Simulation summary

Within PBEsol+D3, MgLiRbO$_2$ (No. 12) (remark: doubtful) is found to have a hole mass (harmonic mean over directions) of 3.089 m_e.

AlGaCaS$_4$ (No. 125) was studied in r2SCAN, where its hole mass (harmonic mean over directions) equals 0.797 m_e.

ordered Cd$_{0.2}$Zn$_{0.8}$S (No. 160) was studied in PBEsol, where its hole mass (harmonic mean over directions) equals 0.482 m_e, its shear modulus (Hill average) equals 29.57 GPa, its Young's modulus (Hill average) equals 78.27 GPa, its elastic constant C11 equals 119.0 GPa and its elastic constant C12 equals 51.87 GPa.

LuMgPO (R-3m) was studied in TASK, where its hole mass (harmonic mean over directions) equals 0.649 m_e.

Pb4SnTe5 (Immm) was studied in HSE06 (remark: doubtful), where its hole mass (harmonic mean over directions) equals 0.098 m_e.

Within MGGAC, ordered AlAs$_{0.5}$Sb$_{0.5}$ (No. 160) is found to have a hole mass (harmonic mean over directions) of 0.289 m_e.

Within TASK, Cu$_2$AgFrTeSe (No. 8) (superlattice with 1/1 periodicity) is found to have a hole mass (harmonic mean over directions) of 0.661 m_e.

Within AM05, Nb$_2$LiKO$_6$ (No. 160) is found to have a hole mass (harmonic mean over directions) of 1.635 m_e.

Within PBEsol, GaNa$_2$F$_5$ (No. 123) (remark: doubtful) is found to have a hole mass (harmonic mean over directions) of 3.123 m_e.

Cd2SnSiP4 (I-4) was studied in LDA, where its hole mass (harmonic mean over directions) equals 0.246 m_e.

Within r2SCAN, InGa6Sb7 (I-4m2) (remark: doubtful: the gap is so narrow that the bands may be inverted) is found to have a hole mass (harmonic mean over directions) of 0.046 m_e.

Bi$_2$MgSrRb$_2$ (No. 115) was studied in MS-B86bl (remark: doubtful), where its hole mass (harmonic mean over directions) equals 1.922 m_e.

Within r2SCAN, Ca6SeSTe4 (C2/m) is found to have a hole mass (harmonic mean over directions) of 0.391 m_e.

Within TASK, GaPOSe$_2$S (No. 1) is found to have a hole mass (harmonic mean over directions) of 1.584 m_e.

Within r2SCAN, Cs2AuBr (R-3m) (remark: doubtful) is found to have a hole mass (harmonic mean over directions) of 3.148 m_e.

Cd$_3$Be$_3$SeTe$_5$ (No. 156) was studied in PBEsol, where its hole mass (harmonic mean over directions) equals 0.297 m_e, its shear modulus (Hill average) equals 19.21 GPa, its Young's modulus (Hill average) equals 50.85 GPa, its elastic constant C11 equals 67.84 GPa and its elastic constant C12 equals 34.05 GPa.

BaTiNb2O8 (P-3m1) was studied in r²SCAN+rVV10 (remark: doubtful), where its hole mass (harmonic mean over directions) equals 3.700 m_e.

InTl$_3$Fr$_2$Cl$_6$ (No. 38) was studied in r2SCAN, where its hole mass (harmonic mean over directions) equals 0.734 m_e.

Within HISS, CdCu$_2$GeS$_2$Te$_2$ (No. 42) (remark: doubtful) is found to have a hole mass (harmonic mean over directions) of 0.333 m_e.

Pt$_2$Na$_3$KH$_4$ (No. 115) was studied in WC (remark: doubtful), where its hole mass (harmonic mean over directions) equals 5.958 m_e.

Within rVV10, SiC$_2$O$_4$ (No. 15) (remark: doubtful) is found to have a hole mass (harmonic mean over directions) of 3.456 m_e.

Within TASK, MgAsO$_3$ (No. 148) is found to have a hole mass (harmonic mean over directions) of 2.166 m_e.

Within mBJ, Nb$_3$Rb$_2$KO$_9$ (No. 156) (remark: doubtful) is found to have a hole mass (harmonic mean over directions) of 2.132 m_e.

Within r2SCAN, Sn2Ge7Si (P1) is found to have a hole mass (harmonic mean over directions) of 0.044 m_e, a highest zone-centre vibration of the computed cell of 374.6 cm⁻¹ and an energy of mixing from Ge9Si and Sn9Si in the I-4 structure of 23.86 meV/atom.